r2SCAN+rVV10 run on Pt2Sn2HfS10 [P3m1], Al_Sn defect (site 1 of 2), sublattice concentration 1/6 finished: cell parameter a = 3.603 Å, lattice constant c = 27.28 Å, average distance from the impurity site to the 6 nearest atoms = 2.439 Å, relative change in mean atomic volume = -3.039 %
r2SCAN run on B1 scandium monophosphide, Te_P defect, sublattice concentration 1/27 finished: cell parameter a = 5.340 Å, average distance from the impurity site to the 6 nearest atoms = 2.831 Å, relative change in mean atomic volume = 1.265 %
HSE06 run on Ba2SiSSe3 [P21/m], P substituting for Se (site 1 of 2), 8.33% P finished: cell parameter a = 6.929 Å, b-axis length = 7.056 Å, lattice constant c = 9.127 Å, average nearest-neighbor distance at the doped site = 2.232 Å, relative change in mean atomic volume = -0.992 %
r2SCAN run on Rh2Al5 [P63/mmc], Ge substituting for Al (next to 6 Al and 6 Rh), 1 in 20 finished: cell parameter a = 7.908 Å, lattice constant c = 7.825 Å, average distance from the impurity site to the 12 nearest atoms = 2.665 Å, relative change in mean atomic volume = 0.105 %
r2SCAN run on monoclinic HfO2 [P21/c], Sn substituting for Hf, 1 in 8 finished: cell parameter a = 5.118 Å, b-axis length = 5.157 Å, lattice constant c = 5.323 Å, average distance from the impurity site to the 7 nearest atoms = 2.151 Å, relative change in mean atomic volume = 0.290 %
r2SCAN run on TiAl3 [I4/mmm], Au substituting for Al (site 5 of 5), 8.33% Au finished: cell parameter a = 3.865 Å, lattice constant c = 33.56 Å, average distance from the impurity site to the 12 nearest atoms = 2.824 Å, relative change in mean atomic volume = 0.510 %
r2SCAN run on PtHf6Ge2 [P31m], Au_Pt defect, sublattice concentration 1/6 finished: cell parameter a = 7.544 Å, lattice constant c = 3.596 Å, average distance from the impurity site to the 6 nearest atoms = 2.721 Å, relative change in mean atomic volume = 0.211 %
r2SCAN run on Cd5Se2Te3 [Cm], Sb_Se defect, sublattice concentration 1/6 finished: cell parameter a = 7.857 Å, b-axis length = 22.74 Å, lattice constant c = 4.539 Å, average distance from the impurity site to the 4 nearest atoms = 2.766 Å, relative change in mean atomic volume = 1.140 %
r2SCAN+D3(BJ) run on Pt5SSe5Te4 [P3m1] finished: cell parameter a = 3.846 Å, lattice constant c = 25.89 Å
r2SCAN run on RhSrBaGe [R3m] finished: cell parameter a = 4.339 Å, lattice constant c = 25.92 Å
r2SCAN+D3(BJ) run on SnHf2S4Se2 [P-3m1], Te_Se defect, sublattice concentration 1/8 finished: cell parameter a = 3.707 Å, lattice constant c = 18.19 Å, average distance from the impurity site to the 3 nearest atoms = 2.844 Å, relative change in mean atomic volume = 1.351 %
HSE06 run on Au2CsP [Cmcm] finished: cell parameter a = 4.584 Å, b-axis length = 14.79 Å, lattice constant c = 7.648 Å, density = 7.146 g/cm^3, average nearest-neighbour interatomic distance = 2.700 Å, shortest interatomic distance d_min = 2.357 Å
r2SCAN run on CuCo4Ti5 [P4/mmm] finished: cell parameter a = 3.007 Å, lattice constant c = 14.99 Å, density = 6.599 g/cm^3, average nearest-neighbour interatomic distance = 2.595 Å, shortest interatomic distance d_min = 2.586 Å
r2SCAN+D3(BJ) run on Zn4Se3Te [Pmm2], Sb_Te defect, sublattice concentration 1/4 finished: cell parameter a = 4.045 Å, b-axis length = 8.219 Å, lattice constant c = 5.660 Å, average distance from the impurity site to the 4 nearest atoms = 2.688 Å, relative change in mean atomic volume = -0.319 %
r2SCAN run on Sc6AlN7 [R-3m], Ge substituting for N (site 1 of 4), 14.3% Ge finished: cell parameter a = 3.158 Å, lattice constant c = 58.41 Å, average distance from the impurity site to the 6 nearest atoms = 2.846 Å, relative change in mean atomic volume = 9.874 %
r2SCAN run on Ge7Si3 [I-4m2] finished: cell parameter a = 3.961 Å, lattice constant c = 27.92 Å